Simulation summary

Task: estimate the r2SCAN+rVV10 result for CaSb2Te4 (space group R-3m) (at 300 K).
Answer: phonon frequency below which 50% of the heat is carried for a grain size of 100 nm 46 cm⁻¹ and phonon frequency below which 90% of the heat is carried for a grain size of 100 nm 105 cm⁻¹

Task: estimate the r2SCAN result for tetragonal ScBaS2F (space group No. 123) (at 600 K).
Answer: κ_ph 2.4 W/mK, monoisotopic lattice thermal conductivity 2.4 W/mK, lattice thermal conductivity at a grain size of 100 nm 2.1 W/mK, phonon thermal diffusivity 1.3 mm²/s, heat capacity at constant volume (C_v) 1.87 MJ/(m³ K) and heat-capacity-weighted anharmonic linewidth (% of frequency) 7.4